Computed values

1. TiN(100) (clean surface), tricarbonyl(trimethylenemethane)ruthenium adsorbed on a full inhibitor layer of HCOOH (bound by HCOOH → CHO2* + ½ H2; 5.6 per nm²), surface cell area 1.78 nm²: r²SCAN+rVV10 (remark: not checked against measurements) molecular adsorption energy (negative if bound) -0.57 eV
2. Ir(111) with adsorbed Zn(C₂H₅)Cl: RPBE//rev-vdW-DF2 (remark: the same calculation in rev-vdW-DF2 missed its lab check on binding energies; a bond is so stretched that an adsorbate may be little more than its pieces; some starts fell apart, so it may be short-lived) harmonic free energy of adsorption at 10 Pa (200 °C) 0.63 eV, harmonic free energy of adsorption at 10 Pa (300 °C) 0.86 eV, harmonic free energy of adsorption at 10 Pa (400 °C) 1.10 eV